1. tetragonal Zr2Si [I4/mcm]: SevenNet-l3i5 (machine-learned potential) formation energy -0.77 eV per atom [experiment: formation enthalpy = -210 kJ/mol (298 K)]
2. tetragonal HgPbSe [P4/nmm]: r²SCAN (remark: doubtful) reflectance (589 nm) 47.08 %, real refractive index (589 nm) 4.786, optical extinction coefficient at a wavelength of 589 nm 1.642
3. CaLaY2Te4 [P2/m]: HSE calculated band-gap energy 0.00 eV
4. orthorhombic Cd3CaO4 [Cmmm]: r²SCAN Hill-averaged shear modulus G_H 57.68 GPa, Young's modulus (Voigt–Reuss–Hill average) 152.1 GPa, ν (Hill average) 0.318, polycrystalline P-wave velocity 5.609 km/s, shear sound speed (polycrystalline) 2.896 km/s
5. trigonal VTaCSe2 [P3m1]: HSE06+D3(BJ) calculated band-gap energy 0.00 eV
6. Fe3B [I-42m]: MACE-MPA-0 (machine-learned potential) lowest Γ-point phonon frequency excluding acoustic modes (imaginary reported as negative) -75.49 1/cm
7. hexagonal NbIr3 [P63/mmc]: rSCAN calculated band-gap energy 0.00 eV
8. monoclinic Ag2HgSnSTe3 [Cm]: r²SCAN a-axis lattice constant 8.822 Å, lattice parameter b 9.002 Å, lattice constant c 7.677 Å, density 6.290 g cm⁻³, average nearest-neighbour interatomic distance 2.630 Å, conventional unit-cell parameter β 124.6 degrees
9. trigonal Ga7AlTeSe7 [P3m1]: BEEF-vdW calculated band-gap energy 0.70 eV
10. cubic Sn3P4 [P-43m], (111) biaxial strain, ε = +1.6%: DFT-LDA orientationally averaged effective hole mass (harmonic average) 0.381 m₀, median optical excitation energy 2.977 eV, strain energy per atom 3.996 meV per atom, average in-plane normal stress (+ tensile, − compressive) 1.641 GPa
11. triclinic C12H12Br4CuN2 [P-1]: N12 calculated band-gap energy 0.00 eV
12. monoclinic MgCdMo2O8 [P2], cell parameters taken from MgZnMo2O8: r²SCAN average nearest-neighbour interatomic distance 1.852 Å, average distance from the Cd site to its 6 nearest neighbors 2.197 Å